DFT results

* CsCuCl$_2$ (R$\bar{3}$m): r2SCAN+rVV10 formation energy -1.44 eV/atom
* Li$_4$Fe$_3$F$_{12}$ (P1): r2SCAN+U largest atomic moment 4.03 μB, magnetisation 0.34 T, lead of parallel spins over the best other order -34.9 meV per magnetic atom